First-principles data

According to r2SCAN, a Ga atom (bonded to 5 O; 2.43 Å from the defect) at interstitial H (charge +1; as a hydroxyl; nearest metals Ga at 2.3 Å, Ga at 2.4 Å, Ga at 2.5 Å, Ga at 2.7 Å and Ga at 3.1 Å) in Ga$_2$O$_3$ with an amorphous structure (remark: such values missed their lab check; a learned potential made the glass) has a gallium-71 quadrupolar coupling C_Q of 21.3 MHz and a quadrupolar asymmetry of 0.36.
At the harmonic transition-state theory on RPBE//rev-vdW-DF2 level, the loss of one O atom from adsorbed MoO$_2$ to the Mo(110) surface, leaving MoO* and O*, at an oxygen precoverage of 10.7 atoms per nm² (surface cell area 1.12 nm²) (remark: the layer rearranges into a higher form than its reference, and a lower one may exist; an adsorbed state may be short-lived; the layer has a lower arrangement that the search missed; the barrier may be too high, as the path starts above the reactants' lowest state; the saddle has no imaginary mode on a rigid slab; the barrier may be too low, as DFT didn't follow the whole path) shows a log₁₀(k_−1/s⁻¹), reverse step, per site with θ = 1 for each reacting adsorbate, T = 300 °C of -3.1.
According to r2SCAN+rVV10//rev-vdW-DF2, the dissociation of adsorbed CH$_3$CO into adsorbed CH$_3$C and O on Ru(10$\bar{1}$1) (remark: the same calculation in rev-vdW-DF2 missed its lab check) has a forward activation barrier from the adsorbed reactant of 0.56 eV.
At the LAK on r2SCAN geometries level, an O atom (bonded to 3 In and 1 Zn; 2.63 Å from the defect) at an O vacancy holding one H (charge +1; as H on metal; the missing O was bonded to 3 In and 1 Zn; nearest metals Zn at 1.8 Å, In at 2.2 Å, In at 2.3 Å, In at 2.5 Å and Zn at 3.0 Å) in InGaZnO$_4$ with an amorphous structure (remark: such values missed their lab check; a learned potential made the glass) shows an electric quadrupole coupling constant C_Q of the O-17 nucleus of 1.62 MHz.